Simulation summary

| compound | case | method | remark | core-level C 1s binding energy (from the vacuum level of the adsorbate-free surface, calibrated to one measured line) [eV] |
|---|---|---|---|---|
| amorphous InGaZnO4 with 6.9 OH per nm² | C atom (in C3H8AlO2; bonded to 3 H and C; one of 2 alike) of the adsorbed product of the step O-AlMe(OiPr)* + H2O → O-Al(OH)(OiPr)* + CH4 (earlier: AlMe2(OiPr) monomer binds at O-H and loses Me as CH4), coverage 0.86 per nm² | HSE06 ΔSCF on r2SCAN+rVV10 geometries | its lab check passed, but had no case like this; one small patch, and a learned potential made the glass; the surface is metastable, as it has a lower form; the product may have lower forms | 289.81 |